Crystal	Space group	Functional	Debye temperature derived from elastic moduli [K]
Rb5H4Cl	Immm	SOGGA	191.3
NaCu3SSe	No. 156	PBEsol	207.5
ZnTlAlSeTe3	No. 1	PBEsol	176.6
ordered InP0.5Sb0.5	No. 160	PBEsol	226.4
BaHgSn	No. 187	PBEsol	171.0
Ca2HfZrAs4	No. 10	HSE06	349.4
FrScTe2	No. 194	SG4	172.8
AgCoP	No. 216	PBEsol	264.3
SrBe2P2	No. 164	PBEsol	521.4
RbNaIn2Br4	No. 10	HSE06	133.6
CaAg2Se2	No. 164	vdW-DF2	206.9
Cd2Pb2BiAs3	No. 5	PBEsol	152.5
LiSr2AuO4	No. 123	SG4	377.8
RbCdBiBr3Cl3	No. 1	PBEsol	108.6
SnPtTe4	No. 74	PBEsol	140.9
ZrNbRu	No. 107	HISS	447.5